DFT results

When interstitial Ir in monoclinic HfO2 (space group P21/c) (net spin 1 μB at charge +2 and 0 μB at charge +1) is calculated with DFT-HSE06 (remark: such energies were too low in their lab check), the vertical emission energy if radiative (electron capture at charge +2) is 2.40 eV and the vertical photoionization energy (electron release from charge +1) is 4.31 eV.